DFT results

MgZn3Se2Te2 (P3m1) by r2SCAN → cell length a 4.206 Å, c-axis lattice parameter 13.97 Å, crystal density 4.914 g/cc, mean nearest-neighbour distance 2.541 Å
LaTaN2O (Fmmm), uniaxial [100] strain of +1.5% by r2SCAN → cell length a 8.035 Å, b lattice parameter 8.005 Å, c-axis lattice parameter 8.250 Å, crystal density 9.110 g/cc, mean nearest-neighbour distance 2.156 Å, minimum first-shell distance around O 2.065 Å